First-principles data

| compound | theory | result |
|---|---|---|
| Ta on S's site in free-standing monolayer 2H-MoS2 | dielectric-dependent range-separated hybrid r2SCAN | stable charge state at midgap Fermi level 1 e; q_max (stable charge states) 1 e; q_min (stable charge states) -1 e |
| single Cl atom adsorbed on a free-standing 2H-WS2 monolayer at +2% biaxial strain | rev-vdW-DF2 | stable charge state at midgap Fermi level 0.00 e |